Simulation summary

rhombohedral Hf3SnC2Sb (space group R3m) / DFT-r2SCAN / total density of states (TDOS) at E_F 0.327 per eV per atom
TaNi4IrCuTe2 (space group C2/m) / DFT-r2SCAN / total density of states (TDOS) at E_F 0.364 per eV per atom
monoclinic Pb3Bi24ThTe12Se12S4 (space group Cm) / r2SCAN+rVV10 / total density of states (TDOS) at E_F 0.17 per eV per atom